formula  symmetry  system  functional  result
Ga<sub>4</sub>AlBN<sub>6</sub>  R3  uniaxially strained by -2% along [0001]  PBEsol  strain energy E<sub>s</sub> 4.617 meV/atom; uniaxial stress (+ tensile, − compressive) -7.194 GPa
ZnS  P3m1  (11-20)-plane biaxial strain: -2%  r2SCAN  strain energy E<sub>s</sub> 7.034 meV/atom; average in-plane stress (σ<sub>xx</sub> + σ<sub>yy</sub>)/2 (tensile > 0) -2.888 GPa